1. a free-standing (001) film of 6 cation layers cut from monoclinic (P21/c) ZrO2, 2×1 cell, bare, doped with 1 Hf for Zr per 54 Å² cell, dopants in the second cation layer: PBEsol on r2SCAN+rVV10 geometries (remark: not checked against measurements) solution energy (taking up monoclinic HfO2 and giving off monoclinic ZrO2) -0.002 eV per Hf, doping-induced change in the vacuum level difference (dopant-side surface minus opposite surface) 0.02 eV